MgCd₂ZnS₄ (P3m1), (112̄0) slab, 4.0-Å-thick slab by MACE-MPA-0 (machine-learned potential) → surface formation energy 0.28 J m-2
Pb₂Mg₃As₂O₂ (I4/mmm), neutral point defect Vac_Mg (4-fold site), supercell of 36 atoms by GGA-PBEsol → average outward movement of the atoms coordinating the defect site 0.125 Å, maximum displacement of a host atom from its unrelaxed position 0.590 Å
TiVO₄ (Cmmm), (0 1 0) slab, 6.6-Å-thick slab by PET-OMat-S (machine-learned potential) → surface formation energy 0.36 J m-2
Sc₂Au₂SnGe (P4̄m2) by PET-OMat-S (machine-learned potential) → arithmetic mean of the Voigt and Reuss shear moduli 37.54 GPa, Hill-averaged Young's modulus 98.36 GPa, c11 146.5 GPa, c12 40.29 GPa, c13 71.14 GPa, c33 118.5 GPa
W₂SSe₃ (P2/m), two-dimensional (2D) nanosheet, 1L by PBE0@PBE (remark: doubtful) → electron affinity 3.08 eV
MgCdZn₃S₅ (R3m) by PET-OMat-S (machine-learned potential) → lowest zone-center optical phonon frequency (negative if imaginary) 38.03 cm^-1
TiSi₂C₃ (P3m1), point defect Ta_Ti (site 1 of 2), 1 out of 8 by GGA-PBEsol → lattice parameter a 3.149 Å, lattice parameter c 15.68 Å, ⟨dNN⟩ (dopant site, 4-fold coordination) 2.022 Å, change in cell volume per atom 0.488 %
LaMn2Si2 (I4/mmm), (101) surface, 11.1 Å film by BLYP (remark: doubtful: it includes the strain energy of another functional's geometry) → surface formation energy 1.22 J m-2
Pb₂Bi₂Te₅ (Cm), (0 1 0) slab, 9.5-Å-thick slab by GGA-PBEsol → ionization energy 4.79 eV
SnGeSi₁₀ (Cm) by GGA-PBE → estimated Vickers hardness (empirical correlation) 8.490 GPa, longitudinal sound velocity vl (polycrystalline) 7.179 km s⁻¹, transverse wave speed cT in a polycrystalline solid 4.326 km s⁻¹, elastic-constant Debye temperature TD 510.2 K
CdHg₄Te₅ (I4̄m2), (1 0 0) slab, 4.7-Å-thick slab by GGA-PBE → ionization energy 5.14 eV
Ge₅Si₇ (P3m1), neutral point defect Vac_Ge (site 1 of 5), supercell of 36 atoms by GGA-PBEsol (remark: doubtful: the moment doesn't fit the electron count, so bands are partly filled on this k-mesh) → net spin magnetisation per cell 0.721 Bohr magnetons, maximum local spin moment 0.096 Bohr magnetons
Rb₂O (R3̄m), (112̄0) slab, 10.7-Å-thick slab by r²SCAN → ionization energy 2.15 eV
FeNiB (Ima2), neutral point defect Vac_B, 24-atom host supercell, chemical potentials taken from the elemental phases by MACE-MPA-0 (machine-learned potential) → energy of formation 1.11 eV
zinc-blende AlP (F-43m) by GGA-PBE → ε(0) 10.4 [lab value: static permittivity 9.8 (zincblende)]
Au₈Pd₄In₃Bi (I4/mmm) by PET-MAD-S 1.6 (machine-learned potential) → arithmetic mean of the Voigt and Reuss shear moduli 18.39 GPa, Hill-averaged Young's modulus 52.38 GPa, highest phonon frequency at q = 0 for the cell used in the calculation 146.9 cm^-1, enthalpy of mixing ΔH_mix from the P4/mmm end members Au₂PdIn and Au₂PdBi 6.846 meV atom⁻¹